Calculated properties

[r2SCAN] Pd3YGe2 [P63/mmc]: plasma frequency = 5.24 eV, rms Fermi velocity = 6.67 ×10⁵ m/s, resistivity times mean free path = 12.9 ×10⁻¹⁶ Ω m², lowest plasma frequency = 2.89 eV, highest plasma frequency = 6.08 eV, resistivity times mean free path along best axis = 9.91 ×10⁻¹⁶ Ω m²